Computed values

- amorphous InGaZnO4 (cooled at 270 K/ps), Ga atom (bonded to 3 O and 1 H; to 4 O without the defect; 1.73 Å from the defect) at an O vacancy holding one H (charge -1; as H on metal; the missing O was bonded to 1 In and 2 Ga; nearest metals Ga at 1.7 Å, Ga at 1.8 Å, In at 2.5 Å, Ga at 3.4 Å and Zn at 3.4 Å): r²SCAN (remark: such values missed their lab check; a learned potential made the glass; metals trap two of the electrons, and in HSE06 such forms are almost never as stable as charge +1; includes a lasting rearrangement of the glass) C_Q(⁷¹Ga) 28.5 MHz, EFG tensor asymmetry 0.54